Rb$_2$InNp$_3$O$_{12}$ (space group C2/m)
functional: r²SCAN+U
volume per atom: 18.2 Å³/atom

Eu$_2$GeO$_5$ (space group C2/c)
functional: r²SCAN
Eu 5d electron count per atom (filled states): 1.1
occupied Eu 5d band center relative to the valence band maximum: -2.78 eV
Eu 4f electron count per atom (filled states): 6.2
occupied Eu 4f band center relative to the valence band maximum: -0.98 eV
Ge 4s electron count per atom (filled states): 0.5
occupied Ge 4s band center relative to the valence band maximum: -6.93 eV

ordered Mg$_{0.5}$Hg$_{0.5}$SnAs$_2$ (space group I$\bar{4}$)
functional: r²SCAN+rVV10
conduction-band density-of-states effective mass: 0.022 mₑ
electron effective density of states (Nc) at 300 K: 8.4e+16 per cm³
energy separation between the two lowest conduction bands: 1.49 eV
hole eff. mass: 0.46 mₑ
m$_{dh}$*: 0.96 mₑ
VB effective density of states at 300 K: 2.3e+19 per cm³

Ho$_3$SbO$_3$ (space group C2/m)
functional: r²SCAN
B/G ratio: 2.21
longitudinal sound velocity v$_L$: 4.55 km s⁻¹
v$_t$: 2.42 km s⁻¹
average sound velocity: 2.70 km s⁻¹
Debye temperature: 306 K
minimum lattice thermal conductivity κ$_{min}$: 0.76 W/mK

ordered Ba$_{0.25}$Sr$_{0.75}$Mg (space group P4/mmm)
functional: r²SCAN
remark: metallic, and in good metals electrons carry most of the heat
B/G ratio: 1.70
longitudinal sound velocity v$_L$: 3.57 km s⁻¹
v$_t$: 2.05 km s⁻¹
average sound velocity: 2.28 km s⁻¹
Debye temperature: 201 K
minimum lattice thermal conductivity κ$_{min}$: 0.38 W/mK

CuZn(SeO$_3$)$_2$ (space group P2$_1$/c)
functional: r²SCAN
electron m* (∥ b): 5.3 mₑ
electron m* at 7° relative to the a–b plane normal: 6.0 mₑ
electron effective mass m$_e$* at 7° from a: 12 mₑ

C$_{13}$H$_{14}$OS (space group P$\bar{1}$)
functional: r²SCAN+rVV10
effective mass of electrons at an angle of 4° to the crystallographic b axis: 2.3 mₑ
electron effective mass at 11° from the normal to the bc plane: 2.6 mₑ
m$_e$* at 16° from c: 3.4 mₑ

ordered PdSn$_{0.5}$Si$_{0.5}$ (space group Pmc2$_1$)
functional: r²SCAN
Fermi-level density of states g(E$_F$) in the presence of SOC: 0.26 per eV per atom